GGA-PBEsol gives the (010) surface of LaTaO4 in P2/c (11.3 Å film) an E_vac − E_CBM of 2.98 eV.